DFT results

At the r2SCAN level, MgNpRuO6 (P-31c, trigonal) (remark: the magnetic order is undecided) shows a highest magnetic moment on any atom of 1.19 μ_B and a spontaneous magnetization of 0.00 T.
At the r2SCAN level, Ta24Os5Au3 (Im-3) shows a specific surface energy of the easiest face in its most favourable termination of 2.38 J/m^2 and a work function of the most stable termination of the lowest-energy surface of 4.49 eV.
At the HSE06 level, K3BI6 (C2/m, monoclinic) shows a theoretical minimum direct band gap of 3.05 eV.
At the r2SCAN+U+rVV10 level, AuCrF7 (C2/c, monoclinic) shows a highest magnetic moment on any atom of 1.58 μ_B, a spontaneous magnetization of 0.00 T and an energy of the lowest non-ferromagnetic order relative to the ferromagnetic state of -11 meV per magnetic atom.
According to r2SCAN+U, MgMn5Ti(PO4)6 (P1, triclinic) (remark: the magnetic order is undecided) has a highest magnetic moment on any atom of 4.24 μ_B, a spontaneous magnetization of 0.33 T and an energy of the lowest non-ferromagnetic order relative to the ferromagnetic state of -1 meV per magnetic atom.
According to r2SCAN, YAuRu2O6 (Cm) has a formation energy of -1.57 eV per atom.
At the r2SCAN+U level, BaNi2TiO6 (I4/mcm) shows an average volume per atom of 13.3 Å³ per atom.
At the derived from the RPA on the spins' coupling (on r2SCAN+U's orbitals) level, Co3MnO4 (Pmn21, orthorhombic) shows a RPA stabilization energy of the lowest antiferro- or ferrimagnetic order over FM of 89 meV per magnetic atom.